Computed values

Task: estimate the HSE06 (relaxed in HSE06) result for V_O defect in amorphous InGaZnO4 with a low density of 4.75 g/cm³ (168-atom sample no. 7) (remark: a learned potential made the glass; not checked against measurements; the RPA puts such levels lower in energy).
Answer: transition level below conduction band (+2/0, between each charge's most stable site) 0.27 eV

Task: estimate the DD-r2SCAN + one-dimensional multiphonon theory with HSE06 coupling result for B on Si's site in α-quartz SiO2 [P3221] (net spin 2 μB at charge +1 and 1 μB at charge 0, in a metastable form at charge +1) (remark: the same atoms are lower as another defect; the carrier changes its orbital on the way; from an extrapolated curve; near or past the s-wave limit, so it only shows fast capture; such values missed their lab check badly, and real capture can be far faster).
Answer: direct multiphonon capture cross-section at 300 K (hole capture at charge 0) 2e-14 cm²